{"compound": "Σ43 (761)[-111] symmetric tilt grain boundary in diamond-cubic Si", "method": "PBEsol", "remark": "from thin grains and few k-points, so it can be tenths of an eV off; may depend on the cell's size", "highest occupied level relative to the bulk VBM [eV]": -0.02, "lowest unoccupied state relative to the bulk CB minimum [eV]": 0.11}
{"compound": "Rh", "space_group": "Fm-3m", "system": "Ge on Rh's site", "method": "PBEsol + defect scattering theory", "Δρ0/c in the dilute limit [μΩ cm per at.%]": 3.39}